{"compound": "GeSe with an amorphous structure", "system": "reaction Ge-Se + NH3 → Ge-NH2 + H-Se of one molecule with one Ge-Se bond, at one 2.5 Å bond picked for a low transition state, with the attacked Ge bonded to 2 Se, and the leaving Se to 2 Ge at an angle of 93° to the bond, in the product", "method": "r²SCAN+rVV10", "remark": "a learned potential made the glass; the attacked bond doesn't fully break", "leaving-group distance d(Ge–Se_lg) at the attacked Ge [Å]": 2.83, "Ge(attacked)–N(molecule) distance [Å]": 1.83, "distance between the N of the molecule and the transferred H [Å]": 3.05, "leaving Se–transferred H separation [Å]": 1.48}